{"compound": "rock salt ZnO with Li on 25% of the cation sites and Y on 25% of the cation sites", "system": "stress-free, one quasi-random Zn24Li12Y12O48 cell", "method": "r²SCAN", "remark": "not checked against measurements", "a lattice parameter [angstrom]": 4.436}
{"compound": "alpha-Al2O3", "space_group": "R-3c", "system": "La on Al's site next to interstitial H, charge 0, spin 1/2, about C1 symmetry, nucleus: O with 4 Al at 1.87 to 1.97 Å and 1 H at 2.02 Å, 2.02 Å from the atom with the most spin", "method": "HSE06", "remark": "this charge is never the stable one", "isotropic part of the ¹⁷O hyperfine tensor [MHz]": -42.9, "axial component of the ¹⁷O hyperfine tensor, (A∥ − A_iso)/2 [MHz]": -10.3, "nuclear quadrupole coupling constant of ¹⁷O [MHz]": 2.32, "η_Q": 0.55, "spin density integrated over the atom's Voronoi cell [electrons]": 0.056, "PAW-sphere s spin population of the atom [electrons]": 0.005}
{"compound": "aqueous reaction Zr(OSiH3)2(OH)-OSiH3 + HF (Zr–O cleavage, Zr silicate cluster model)", "system": "with 3 extra explicit water molecules and 1 M etchant, route where the new group first attaches to the metal", "method": "ωB97M-V/SMD//B3LYP-D4", "remark": "this method missed its lab check; includes the metal's uptake of water; the metal may hold too few waters; forms with a further bridge, which can be much lower, were left out", "electronic energy of the pre-reaction complex with respect to the separated reactants [kJ/mol]": -123.3, "electronic energy of the first transition state (Zr-F bond formation) relative to the separated reactants [kJ/mol]": -89.4, "electronic energy ΔE of intermediate 1 (bond unbroken, new ligand other than H₂O on the metal centre) with respect to the free reactants [kJ/mol]": -150.3, "electronic energy of the transition state involving 2 hydrogen transfers (TS2) referenced to the infinitely separated reactants [kJ/mol]": -101.0, "electronic energy change from separated reactants to the second intermediate, in which the metal has gained a ligand other than water and the bond is still intact [kJ/mol]": -123.1, "electronic energy of TS3 (Zr-O bond cleavage) relative to the separated reactants [kJ/mol]": -90.3}
{"compound": "GaN", "system": "B atom occupying a Ga lattice site paired with a Mn atom occupying a Ga lattice site, charge -1, spin 5/2, about C1 symmetry, nucleus: N with 3 Ga at 1.91 Å and 1 Mn at 2.08 Å, 2.08 Å from the atom with the most spin", "method": "HSE06", "p-projected spin magnetization within the atom's PAW sphere [electrons]": 0.017}
{"compound": "amorphous oxide of Ga and Zn in the atomic ratio 1:1", "system": "Zn atom (bonded to 4 O at 1.92 to 2.13 Å), quenched structure 6, no defects", "method": "r²SCAN with semicore states", "remark": "such values missed their lab check; a learned potential made the glass", "⁶⁷Zn quadrupole coupling constant (C_Q) [MHz]": 32.6}
{"compound": "bilayer of H-MoSTe (Te-Mo-S from the bottom) on H-MoSTe (S-Mo-Te from the bottom) midway between AbA BaB and AbA CbC stacking", "system": "stacking sequence read from the bottom up, capital letters denote anions", "method": "optB86b-vdW", "remark": "not checked against measurements; sensitive to the choice of valence shells", "relative stacking energy (AbA BaB set to zero) [meV per unit cell]": 40.25, "vdW gap d_vdW (atomic plane to atomic plane) [angstrom]": 3.747}
{"compound": "hydrogenated amorphous silicon carbonitride (SiCN:H) with 21% H (modelled as Si46N32C26H28)", "system": "reaction Si-N + H2 → Si-H + H-N of one molecule with one Si-N bond, at one 1.84 Å bond picked for a low product, with the attacked Si bonded to 1 N and 3 C, and the leaving N to 3 Si at angles of 84° and 132° to the bond", "method": "r²SCAN+rVV10", "remark": "the glass is a bond-switching model; this glass's gap and easiest reactions may be those of defects", "theoretical E_g(Γ) before the molecule arrives [eV]": 3.06, "theoretical reactant-state energy gap of the cell at the Gamma point (molecule alongside) [eV]": 3.05, "theoretical zone-center band gap of the transition-state supercell [eV]": 3.09, "theoretical E_g(Γ) of the product cell [eV]": 3.16}
{"compound": "Cu", "space_group": "Fm-3m", "system": "randomly placed Ru atoms on Cu sites, N_defects/N_sites = 5.8/100, static ions, directional average", "method": "r²SCAN + Kubo-Greenwood on PBEsol geometries", "residual resistivity ρ_0 [micro-ohm cm]": 57.0, "ρ_res/c (c = defect concentration) [μΩ cm per % of sites]": 9.9}
{"compound": "GeO2-on-germanium system with (001) substrate orientation", "system": "Ge atom (bonded to 4 O at 1.72 to 1.74 Å; 3.7 Å from the defect's centre; 3.1 Å into the amorphous GeO2 from the interface) at interstitial H (charge -1; 3.9 Å into the amorphous GeO2 from the interface) in a stack", "method": "PBEsol ΔSCF on HSE06 geometries", "remark": "atoms' shifts narrowly missed their lab check; one small model of the interface; a bond of the stack has broken; includes this model's interface dipole", "ΔBE(Ge 2p) vs. the interior mean of defect-free Ge [eV]": 1.70, "Ge 2p binding energy shift due to initial-state effects, relative to the line averaged over the germanium interior before the defect is introduced [eV]": -0.04, "final-state relaxation part of the Ge 2p chemical shift vs. the average line inside defect-free germanium [eV]": 1.74}
{"compound": "gas-phase electron-impact dissociative ionization of YCl3·THF to YCl3⁺ + neutral THF, with 2 electrons outgoing", "system": "thf: tetrahydrofuran", "method": "B2GP-PLYP-D3(BJ)//ωB97X-D3(BJ)", "remark": "not checked against measurements", "reaction threshold energy from thermochemistry at 0 K [eV]": 12.31}
{"compound": "bare hexagonal La2O3(0001)", "system": "ordered monolayer of the sulfonic acid C10H5F17O3S (R-SO3H → RSO3* + H*, R = 1H,1H,2H,2H-perfluorodecyl, H* on a surface anion)", "method": "BEEF-vdW on rev-vdW-DF2 geometries", "remark": "this kind of calculation missed its lab check; at one density or more, includes a rearrangement of the surface", "packing density with the lowest energy per molecule among 2.49, 2.99 and 3.74 [molecules/nm²]": 2.49}
{"compound": "a bilayer of boron phosphide on WSSe (Se-W-S from the bottom) with its upper layer shifted 7/12 of the cell's long diagonal from AbA Ac stacking", "system": "sites lettered from the bottom, anions in capitals, strained to a common lattice, AbA Ba is at 1/3", "method": "r²SCAN+rVV10", "remark": "not checked against measurements", "stacking energy relative to AbA Ba [meV per unit cell]": -16.27, "vdW gap d_vdW (atomic plane to atomic plane) [angstrom]": 3.427, "electrostatic potential step Δφ across the slab (vacuum above minus below) [mV]": -553.8}
{"compound": "amorphous oxide of Ga and Zn in the atomic ratio 5:1", "system": "O atom (bonded to 3 Ga; 3.35 Å from the defect) at an O vacancy (charge 0; the missing O was bonded to 3 Ga; nearest metals Ga at 1.5 Å, Ga at 1.7 Å, Ga at 2.4 Å, Ga at 3.1 Å and Ga at 3.4 Å)", "method": "r²SCAN", "remark": "not checked against measurements; a learned potential made the glass; with the core hole its sign may differ", "O 1s binding energy shift without final-state effects, relative to the O average in the defect-free film [eV]": 0.49, "initial-state oxygen 1s core-electron binding energy minus that of the same atom without the defect [eV]": -0.28}
{"compound": "host O atom near the interface of Si4O5N2 on Si(001)", "system": "0.2 Å into the Si from interface 1, total charge +1, reaction: H in a bond of the channel → H on the interface's O", "method": "HSE06 + transition-state theory with a kT/h prefactor", "remark": "one path at one site in one model; an end point may not be fully relaxed; more than one step, with one saddle converged; not checked against measurements", "log10(k_reverse [s⁻¹]) at 125 °C, incl. ZPE": 0.2, "log10(k_reverse [s⁻¹]) at 400 °C, incl. ZPE": 5.7}
{"compound": "Al_In with added F near the a-HfO2/a-In2O3 interface", "system": "at a depth of 0.3 Å in amorphous In2O3 from interface 1", "method": "HSE06", "remark": "one site in one model; the passivant doesn't stay bonded at the defect", "spin-only total magnetic moment of the supercell, charge state -1 [Bohr magnetons]": 0.00}
{"compound": "adsorbed N(CH3)2 on the mixed Ru/Si-terminated (110) surface of CsCl-type RuSi with a precoverage of 14.4 Si atoms per nm²", "system": "0.97 nm² of surface per periodic cell", "method": "optB88-vdW//rev-vdW-DF2", "remark": "the same calculation in rev-vdW-DF2 missed its lab check on clean surfaces; the surface itself rearranges", "energy of formation from CH4(g), NH3(g) and H2(g) [eV]": 0.98, "coverage-induced change in adsorption energy from the clean surface (positive if weaker) [eV]": -0.40}
{"compound": "substitutional As on the Ga site near the interface of Al2O3 on cation-terminated In0.5Ga0.5As(001)", "system": "9.3 Å into the In0.5Ga0.5As from interface 2, the lower cation-terminated (001) face of In0.5Ga0.5As against Al2O3, at a site bonded to 4 As", "method": "HSE06", "remark": "one site in one model; this method missed its lab check", "position of the vertical +2 → +1 level above the top of the valence band of In0.5Ga0.5As [eV]": 0.33, "Franck-Condon shift in the final state of the +2 → +1 charge transition [eV]": 0.19, "position of the vertical +1 → +2 level above the top of the valence band of In0.5Ga0.5As [eV]": -0.05, "Franck-Condon shift in the final state of the +1 → +2 charge transition [eV]": 0.19, "offset ΔQ of the potential energy minima in the configuration coordinate diagram, +2/+1 [amu^½ Å]": 2.2}
{"compound": "Si2N2O", "space_group": "Cmc2_1", "system": "B atom occupying a Si lattice site paired with an O-on-N antisite defect, charge -1, spin 1/2, about C1 symmetry, nucleus: B with 1 O at 1.44 Å, 2 N at 1.54 Å and 1 Si at 2.27 Å, part of the defect and with the most spin", "method": "HSE06", "remark": "this charge is never the stable one", "boron-11 quadrupole coupling constant (QCC) [MHz]": -0.27, "η_Q": 0.66, "spin density integrated over the atom's Voronoi cell [electrons]": 0.498, "PAW-sphere s spin population of the atom [electrons]": 0.035, "p-projected spin magnetization within the atom's PAW sphere [electrons]": 0.236}
{"compound": "Y2O3", "space_group": "Ia-3", "system": "bixbyite (Ia-3), pulled along [100], other stress components allowed to relax", "method": "r²SCAN", "interatomic distance of the most elongated Y-O neighbor pair at 12.5% strain in tension [angstrom]": 2.361, "interatomic distance of the most elongated Y-O neighbor pair at 15% strain in tension [angstrom]": 2.386, "interatomic distance of the most elongated Y-O neighbor pair at 17.5% strain in tension [angstrom]": 2.413}
{"compound": "GaAs", "system": "Ag atom occupying a Ga lattice site, charge -1, spin 1/2, about C1 symmetry, nucleus: As with 3 Ga at 2.40 to 2.44 Å and 1 Ag at 2.51 Å, 4.06 Å from the atom with the most spin", "method": "PBEsol on HSE06 geometries", "remark": "sensitive to the k-mesh", "⁷⁵As NQCC [MHz]": -64.2, "spin density integrated over the atom's Voronoi cell [electrons]": 0.075}
{"compound": "non-crystalline HfO2 layer over a non-crystalline InGa3Zn2O8 underlayer", "system": "added N atom (bonded to 3 Hf at 2.01 to 2.09 Å; 1.0 Å into the amorphous HfO2 from the interface) at an O vacancy with added N (charge -1; 1.0 Å into the amorphous HfO2 from the interface) in a stack", "method": "HSE06", "remark": "one small model of the interface", "net charge on N from ground-state IAO population analysis [e]": -0.92}
{"compound": "InP (space group F-43m) doped with 3.1×10²⁰ cm⁻³ Ca occupying 1.56% of the In sublattice", "system": "ordered neutral dopants, r2SCAN+rVV10 lattice parameters of the pristine host, spin-orbit coupling neglected", "method": "r²SCAN", "remark": "not checked against measurements", "hole–dopant coupling strength (RMS matrix element × cell volume, Δk = 0.46 Å⁻¹, 0.16 eV from the VBM) [eV Å³]": 30}
{"compound": "elementary step Hf(NH)F* → Hf(NH)* + F* at the Hf/N-terminated (100) surface of HfN", "method": "rev-vdW-DF2", "remark": "this method missed its lab check", "activation energy from the adsorbed reactant [eV]": 1.44}
{"compound": "otherwise H-terminated Ge(110)", "system": "reaction GeH3* + H* → GeH2* + H2(g) (elimination from an adsorbed fragment; the group's H leaves with the other site's H) at two bonded surface atoms (Ge-GeH3 and Ge-H), cell cross-section 1.36 nm² parallel to the surface", "method": "transition-state theory on rev-vdW-DF2//r²SCAN+rVV10", "remark": "not checked against measurements", "common logarithm of the reaction rate constant over the barrier (s⁻¹) at T = 300 °C": -0.1, "common logarithm of the reaction rate constant over the barrier (s⁻¹) at T = 400 °C": 1.9, "common logarithm of the reaction rate constant over the barrier (s⁻¹) at T = 500 °C": 3.3}
{"compound": "MgO", "space_group": "Fm-3m", "system": "Pd on Mg's site, net spin 2 μB at charge 0 and 1 μB at charge -1", "method": "HISS", "remark": "from an extrapolated curve; such barriers missed their lab check, and real ones can be far lower", "ΔE_b for electron capture, q = 0 (classical, from potential energy curves along the configuration coordinate) [eV]": 0.38}
{"compound": "Ga-doped monoclinic ZrO2 (P21/c) with Ga on 6.25% of cation sites and charge-compensating vacancies on 1.56% of O sites", "system": "polar-phase (001) in-plane lattice, ε_∥ = -2%, this phase in its lowest-energy epitaxial orientation, single quasirandom Zr30Ga2O63 supercell", "method": "r²SCAN+rVV10", "remark": "not checked against measurements", "energy relative to the polar o-phase (Pca2_1) film [meV per formula unit]": -21.2}
{"compound": "gas-phase protolysis MoCp2Cl2 + HI → MoCp2ClI + HCl", "method": "PW6B95-D3(BJ)//ωB97X-D3(BJ)", "remark": "the same calculation in ωB97M-V missed its lab check on activation energies; spin-contaminated", "H(TS) − H(separated reactants) at 298 K on the singlet (S = 0) surface [kJ/mol]": 68.0}
{"compound": "CH3NC(CH3)NCH2* dissociating to CH3NC(CH2)NCH2* + H* on Al/Cu-terminated η2-CuAl(001) (b < c < a)", "method": "rev-vdW-DF2", "length of the breaking C-H bond in the transition state [angstrom]": 2.00, "TS imaginary mode frequency with a frozen slab (absolute value) [cm-1]": 313, "net Bader charge on the adsorbate in the activated complex [e]": -2.11, "zero-point energy correction to the forward activation energy [eV]": -0.20}
{"compound": "Si40C44H60 model of a-SiC:H at 42 at% H", "system": "reaction Si-CH3 + CH3OH → Si-OCH3 + CH4 of one molecule with one Si-CH3 bond, at a representative 1.89 Å Si–C bond, with the attacked Si coordinated by 4 C, and the leaving C by 3 H and 1 Si at 111°, 111° and 112° to that bond", "method": "rev-vdW-DF2 on r²SCAN+rVV10 geometries", "remark": "barely checked against measurements; the glass is a bond-switching model; probably about 0.2 eV too low, to judge by coupled cluster on molecules", "transition-state energy relative to the gas-phase molecule and pristine glass [eV]": 2.63, "barrier to reaction from the molecule's energetically most favourable state beside the bond [eV]": 2.02}
{"compound": "β-Si3N4(0001) with 6.0 × 10¹⁴ NH2/cm² and 6.0 × 10¹⁴ NH/cm²", "system": "etch step (*N)2SiF2 + CHF3(g) → (*N)SiF3 + *N(CHF2) (CHF3 breaking the Si-N back bond; once the site has reacted with 1 HF; the site also has a dative bond to *NH2), computational cell spanning 1.50 nm² in the surface plane", "method": "r²SCAN+rVV10", "outward supercell dipole with surface-bound products minus that of the starting surface [e Å]": -0.23}
{"compound": "Si3H8 adsorbed on Si-terminated PtSi(011) (axes b < a < c) precovered with 3.8 CH2CHCH2 per nm²", "system": "1.58 nm² cell", "method": "optB88-vdW//rev-vdW-DF2", "remark": "the same calculation in rev-vdW-DF2 missed its lab check on clean surfaces", "E_ads (negative if bound) [eV]": -0.66, "coverage-induced change in adsorption energy from the clean surface (positive if weaker) [eV]": -0.06}
{"compound": "2H-MoS2", "space_group": "P6_3/mmc", "system": "Se atom occupying a S lattice site paired with a H interstitial, 2H polytype, at the measured lattice, charge -1, Cs symmetry, local vibrational mode: the 3rd highest of 3, a bend or wag of H across its bond to S", "method": "r²SCAN", "fractional contribution of the defect's hydrogen atom to the kinetic energy of the mode": 0.97, "squared amplitude of the normalised mass-weighted eigenvector on one S atom at a distance of 1.44 Å from the defect H": 0.02, "tilt of the defect H atom's oscillation direction away from the c-axis [degrees]": 87}